First-principles data

Q: What does r2SCAN give for the (110) surface of Fe5Co3PtNi in P4mm (3.8 Å film)?
A: The work function φ is 4.76 eV.